Computed values

formula & space group & system & method & remark & calculated band gap [eV] \\
\hline
CuPt2Co & R3m, No. 160 & (11-20) surface, 8.0 Å thick film & DFT-PBEsol & - & 0.0 \\
ScCoC2 & - & (100) film, about 12 Å thick, with Ir for the outermost Co & DFT-HSE06 & - & 0.0 \\
GaO (gallium monoxide) & Imm2, No. 44 & (110) surface, 5.8 Å thick film & SG4 & - & 0.0 \\
AuNi2Pt3 & P4/mmm, No. 123 & (110) surface, 3.9 Å thick film & v2-sregTM & - & 0.0 \\
AgPd5 & Cmmm, No. 65 & (010) surface, 5.9 Å thick film & DFT-HSE06 & - & 0.0 \\
TiFe2Al & Fm-3m & (110) surface, 8.1 Å film & DFT-r2SCAN & doubtful & 0.0 \\
ordered In0.6Al0.4Sb0.2As0.8 & Cm, No. 8 & - & DFT-HSE06 & - & 0.8 \\
ZnAu3Y4 & P4/mmm, No. 123 & - & HSE12s & - & 0.0 \\